| Crystal | Space group | Case | Method | Remark | Heat of formation [eV/atom] | experimental value |
|---|---|---|---|---|---|---|
| TaNbV2O10 | P1, no. 1 | - | PBEsol | - | -2.5 | - |
| Sn3SSeTe | P3m1, no. 156 | - | PBEsol | - | -0.4 | - |
| In3Al3P2As4 | C222 | - | WC | doubtful: it includes the strain energy of another functional's geometry | -0.3 | - |
| Mg2GeO2Se2 | Cm | - | PBEsol | - | -1.5 | - |
| MgCdZnO3 | Cmc2_1, no. 36 | - | PBE+D3(BJ) | - | -1.7 | - |
| monoclinic ZrO2 | - | - | PBEsol | - | -3.6 | formation enthalpy -258.2 kcal/mol (baddeleyite) |
| CaMnZn2 | P4/nmm, no. 129 | - | LDA | doubtful: it includes the strain energy of another functional's geometry | 0.3 | - |
| Mg3ZnO4 | R-3m, no. 166 | - | LDA | doubtful: it includes the strain energy of another functional's geometry | -2.5 | - |
| AlIn2Ga2Sb5 | P1, no. 1 | - | PBE | doubtful: it includes the strain energy of another functional's geometry | -0.1 | - |
| ZrSiTe | P4/nmm, no. 129 | - | PBE | doubtful: it includes the strain energy of another functional's geometry | -0.8 | - |
| GeAsSe | Pnna, no. 52 | free-standing 2D crystal, 1-layer slab | r²SCAN+rVV10 | doubtful: it includes the strain energy of another functional's geometry | -0.1 | - |
| Sc2BiSbSe4Te2 | Cm | sheet, 1 layer | LDA | doubtful: it includes the strain energy of another functional's geometry | -0.9 | - |
| ScNi6C2S2 | Pm, no. 6 | - | PET-OMat-S (machine-learned potential) | - | -0.2 | - |
| rhombohedral LaAlO3 | - | - | MACE-MPA-0+D3(BJ) (machine-learned potential) | - | -3.6 | formation enthalpy -1801.6 kJ/mol (perovskite, 298 K) |
| La2YAl3O9 | P-3m1, no. 164 | - | WC | doubtful: it includes the strain energy of another functional's geometry | -3.4 | - |
| thortveitite-type In2Ge2O7 | - | - | vdW-DF2 | doubtful: it includes the strain energy of another functional's geometry | -1.5 | - |
| GaScAl2B2N6 | Cm | - | PBE | - | -0.9 | - |
| Al6Ga2P7Sb | Cm, no. 8 | - | SevenNet-0 (machine-learned potential) | - | -0.5 | - |
| SrNi2Ge2 | I4/mmm, no. 139 | - | PBE | - | -0.5 | - |
| In2AlGa2As5 | P1 | - | PET-MAD-S 1.6 (machine-learned potential) | - | -0.4 | - |
| Bi2Sb4Te6Se3 | - | free-standing 2D crystal | r²SCAN | - | -0.2 | - |
| Hf2ZrS6 | C2/m, no. 12 | - | PBE+D3(BJ) | - | -1.7 | - |
| NbMo | Cmmm, no. 65 | - | SevenNet-l3i5 (machine-learned potential) | - | -0.1 | - |
| B2 CoAl | Pm-3m, no. 221 | - | SevenNet-0 (machine-learned potential) | - | -0.6 | formation enthalpy -110.5 kJ/mol (cubic, 298 K) |